DFT results

[DFT-r2SCAN] ScGa₂Al intermetallic (No. 123), (100) facet: surface energy γ = 1.10 J/m²